The reaction O-H* + Hf(NMe2)4 → O-Hf(NMe2)3* + HNMe2 (Hf(NMe2)4 = tetrakis(dimethylamido)hafnium) on OH- and NH-terminated β-Si₃N₄(0001) (6.0 OH/nm², 6.0 NH/nm²) (1.50 nm² cell, gas at 10 Pa) was studied in transition-state theory on ωB97M-V//r2SCAN+rVV10 (remark: r2SCAN+rVV10 missed its lab check on sticking probabilities; a lower path may exist; the slab has a lower form), where its log10[k(250 °C)/s⁻¹] for the adsorbed precursor state reacting equals 12.5, its log10 of the rate constant of the reverse reaction in s⁻¹ at 250 °C equals 5.4 and its log10 of the reactive sticking coefficient at 250 °C equals 0.0. Within transition-state theory on optB88-vdW//r2SCAN+rVV10, the reaction Hf(NEtMe)4 → Hf(NEtMe)3* + NEtMe* (Hf(NEtMe)4 = tetrakis(ethylmethylamido)hafnium) at a full inhibitor layer of 3-hexyne (bound by hexyne → C6H9* + ½ H2; 3.2 per nm²), less one molecule per cell, on clean (0001) facet of Ru (1.57 nm² cell, gas at 10 Pa) (remark: not checked against measurements; a structure isn't fully relaxed; from a constrained structure, not a true saddle; with estimated vibrations) is found to have a log10[k(250 °C)/s⁻¹] for the adsorbed precursor state reacting of -13.6. Within transition-state theory on HSE06-D3(BJ)//r2SCAN+rVV10, the reaction HfCl4 → HfCl3* + Cl* (opening one of the surface's Si-O bonds) on SiO₂(101) (α-cristobalite, 4.9 Si-H/nm²) (1.63 nm² cell, gas at 10 Pa) (remark: r2SCAN+rVV10 missed its lab check on sticking probabilities; with estimated vibrations) is found to have a log10[k(250 °C)/s⁻¹] for the adsorbed precursor state reacting of -2.1. The reaction O-H* + Ru(chd)(CO)3 → O-Ru(CO)3(chd·H)* (Ru(chd)(CO)3 = tricarbonyl(1,3-cyclohexadiene)ruthenium) on amorphous HfO₂ surface bearing 6.7 OH groups per nm² (1.19 nm² cell, gas at 10 Pa) was studied in transition-state theory on optB88-vdW//r2SCAN+rVV10 (remark: r2SCAN+rVV10 missed its lab check on sticking probabilities; a lower path may exist; one patch of a glass that a learned potential made; with estimated vibrations), where its log10[k(250 °C)/s⁻¹] for the adsorbed precursor state reacting equals -7.9. Within transition-state theory on rev-vdW-DF2//r2SCAN+rVV10, the reaction O-H* + Ru(chd)(CO)3 → O-Ru(CO)3(chd·H)* (Ru(chd)(CO)3 = tricarbonyl(1,3-cyclohexadiene)ruthenium) on amorphous Al₂O₃ surface bearing 7.2 OH groups per nm² (1.11 nm² cell, gas at 10 Pa) (remark: this method missed its lab check on sticking probabilities; a lower path may exist; one patch of a glass that a learned potential made; the slab has a lower form; with estimated vibrations) is found to have a log10[k(250 °C)/s⁻¹] for the adsorbed precursor state reacting of -4.6.